Calculations on the 12 O atoms (those within 4 Å of the defect) at interstitial H (charge -1; as H on metal; nearest metals In at 1.8 Å, In at 2.2 Å, In at 2.8 Å, Ga at 3.6 Å and In at 3.6 Å) in amorphous In-Ga-Zn-O (In:Ga:Zn = 3:1:1) with r²SCAN (remark: not checked against measurements; a learned potential made the glass; the structure isn't a minimum in HSE06; usually not the lowest form at this charge; includes a lasting rearrangement of the glass; without the cell's charged background, about 0.2 eV higher per unit of positive charge) yield a mean initial-state ΔE_B(O 1s) relative to the same atoms with no defect of 0.00 eV.
With r²SCAN, we obtain for the 13 O atoms (those within 4 Å of the defect) at an O vacancy (charge 0; the missing O was bonded to 2 In and 1 Ga; nearest metals In at 1.7 Å, In at 1.9 Å, Ga at 2.0 Å, In at 3.6 Å and In at 3.8 Å) in amorphous In-Ga-O with In:Ga = 2:1 (remark: not checked against measurements; a learned potential made the glass) a mean initial-state ΔE_B(O 1s) relative to the same atoms with no defect of -0.01 eV.
With r²SCAN, we obtain for the 10 non-hydroxyl O atoms (those within 4 Å of the defect) at interstitial H (charge -1; as a hydroxyl; nearest metals Zn at 2.3 Å, Zn at 2.5 Å, In at 2.8 Å, Zn at 3.3 Å and In at 3.3 Å) in amorphous In-Zn-O with In:Zn = 1:1 (remark: not checked against measurements; a learned potential made the glass; it may ionize in a larger cell; metals trap two of the electrons, and in HSE06 such forms are almost never as stable as charge +1; without the cell's charged background, about 0.2 eV higher per unit of positive charge) a mean initial-state ΔE_B(O 1s) relative to the same atoms with no defect of -0.19 eV.
Calculations on the 12 non-hydroxyl O atoms (those within 4 Å of the defect) at interstitial H (charge -1; as a hydroxyl; nearest metals Zn at 2.4 Å, In at 2.6 Å, In at 2.7 Å, Zn at 2.8 Å and In at 2.9 Å) in amorphous In-Zn-O with In:Zn = 2:1 with r²SCAN (remark: not checked against measurements; a learned potential made the glass; it may ionize in a larger cell; metals trap two of the electrons, and in HSE06 such forms are almost never as stable as charge +1; includes a lasting rearrangement of the glass; without the cell's charged background, about 0.2 eV higher per unit of positive charge) yield a mean initial-state ΔE_B(O 1s) relative to the same atoms with no defect of 0.22 eV.
With r²SCAN, we obtain for the 11 O atoms (those within 4 Å of the defect) at an O vacancy (charge 0; the missing O was bonded to 4 In; nearest metals In at 1.7 Å, In at 2.2 Å, In at 2.3 Å, In at 2.6 Å and In at 3.8 Å) in In2O3 with an amorphous structure (remark: not checked against measurements; a learned potential made the glass; it may ionize in a larger cell; includes a lasting rearrangement of the glass) a mean initial-state ΔE_B(O 1s) relative to the same atoms with no defect of 0.11 eV.
Calculations on the 84 O atoms in amorphous Ga-Zn-O with Ga:Zn = 1:2 (defect-free, melt-quenched sample 4) with r²SCAN (remark: not checked against measurements; a learned potential made the glass) yield a mean initial-state O 1s core-level shift (CLS) of the 20 sites with 2 Ga and 1 Zn nearest neighbours, relative to the mean binding energy of all O sites of 0.00 eV, a mean initial-state O 1s core-level shift (CLS) of the 5 sites with 2 Ga and 2 Zn nearest neighbours, relative to the mean binding energy of all O sites of 0.03 eV, a mean O 1s core-level binding-energy shift in the initial-state approximation for the 4 sites bonded to 3 Ga, with respect to the mean of all O sites of 0.29 eV, a mean initial-state O 1s core-level shift (CLS) of the 12 sites with 1 Ga and 2 Zn nearest neighbours, relative to the mean binding energy of all O sites of -0.19 eV, a mean initial-state O 1s core-level shift (CLS) of the 24 sites with 1 Ga and 3 Zn nearest neighbours, relative to the mean binding energy of all O sites of 0.09 eV and a mean O 1s core-level binding-energy shift in the initial-state approximation for the 3 sites bonded to 3 Zn, with respect to the mean of all O sites of -0.56 eV.
With r²SCAN, we obtain for the 10 non-hydroxyl O atoms (those within 4 Å of the defect) at interstitial H (charge +1; as a hydroxyl; nearest metals Zn at 2.3 Å, In at 2.5 Å, In at 2.5 Å, In at 2.7 Å and In at 2.8 Å) in amorphous In-Zn-O with In:Zn = 1:3 (remark: not checked against measurements; a learned potential made the glass; without the cell's charged background, about 0.2 eV higher per unit of positive charge) a mean initial-state ΔE_B(O 1s) relative to the same atoms with no defect of 0.14 eV.
Calculations on the 12 O atoms (those within 4 Å of the defect) at interstitial H (charge -1; as H on metal; nearest metals Zn at 1.7 Å, In at 2.0 Å, Ga at 3.0 Å, In at 3.3 Å and Zn at 3.4 Å) in amorphous In-Ga-Zn-O (In:Ga:Zn = 3:2:1) with r²SCAN (remark: not checked against measurements; a learned potential made the glass; usually not the lowest form at this charge; includes a lasting rearrangement of the glass; without the cell's charged background, about 0.2 eV higher per unit of positive charge) yield a mean initial-state ΔE_B(O 1s) relative to the same atoms with no defect of -0.05 eV.
Calculations on the 11 non-hydroxyl O atoms (those within 4 Å of the defect) at interstitial H (charge +1; as a hydroxyl; nearest metals Zn at 2.2 Å, Zn at 2.4 Å, Zn at 2.5 Å, Zn at 2.6 Å and Zn at 3.0 Å) in amorphous In-Zn-O with In:Zn = 1:5 with r²SCAN (remark: not checked against measurements; a learned potential made the glass; includes a lasting rearrangement of the glass; without the cell's charged background, about 0.2 eV higher per unit of positive charge) yield a mean initial-state ΔE_B(O 1s) relative to the same atoms with no defect of 0.12 eV.
Calculations on the 18 O atoms (those within 4 Å of the defect) at an O vacancy with one H 3.5 Å away (charge -1; as H on metal; the missing O was bonded to 3 In and 1 Zn; the metals nearest to the vacant site are In at 1.9 Å, In at 2.2 Å, In at 2.2 Å, In at 2.4 Å and Zn at 2.9 Å) in amorphous In-Ga-Zn-O (In:Ga:Zn = 4:2:3) with r²SCAN (remark: not checked against measurements; a learned potential made the glass; it may ionize in a larger cell; metals trap two of the electrons, and in HSE06 such forms are almost never as stable as charge +1; without the cell's charged background, about 0.2 eV higher per unit of positive charge) yield a mean initial-state ΔE_B(O 1s) relative to the same atoms with no defect of -0.09 eV.
With r²SCAN, we obtain for the 14 non-hydroxyl O atoms (those within 4 Å of the defect) at interstitial H (charge -1; as a hydroxyl; nearest metals Ga at 2.4 Å, In at 2.6 Å, Ga at 2.7 Å, Ga at 2.8 Å and Ga at 3.1 Å) in amorphous In-Ga-O with In:Ga = 1:2 (remark: not checked against measurements; a learned potential made the glass; metals trap two of the electrons, and in HSE06 such forms are almost never as stable as charge +1; includes a lasting rearrangement of the glass; without the cell's charged background, about 0.2 eV higher per unit of positive charge) a mean initial-state ΔE_B(O 1s) relative to the same atoms with no defect of -0.05 eV.
Calculations on the 11 O atoms (those within 4 Å of the defect) at an O vacancy (charge 0; the missing O was bonded to 4 Zn; nearest metals Zn at 1.6 Å, Zn at 1.9 Å, Zn at 1.9 Å, Zn at 3.0 Å and In at 3.6 Å) in amorphous In-Ga-Zn-O (In:Ga:Zn = 1:1:4) with r²SCAN (remark: not checked against measurements; a learned potential made the glass) yield a mean initial-state ΔE_B(O 1s) relative to the same atoms with no defect of -0.04 eV.